Mg3Sc2Ru (P4/mmm) / DFT-PBEsol (remark: without LO-TO splitting) / highest Γ-point phonon frequency 292 cm-1
barium hexafluorostannate (Fm$\bar{3}$m) / DFT-PBEsol (remark: without LO-TO splitting) / highest Γ-point phonon frequency 582 cm-1
Ni$_2$CuSn (I4/mmm), +2% isotropic strain within the (001) plane / DFT-r2SCAN (remark: without LO-TO splitting) / highest Γ-point phonon frequency 242 cm-1
In$_3$GaP$_3$Sb (R3m), [1$\bar{1}$00] axis strained uniaxially by -1.5% / PET-OMat-S (machine-learned potential) (remark: without LO-TO splitting) / highest Γ-point phonon frequency 334 cm-1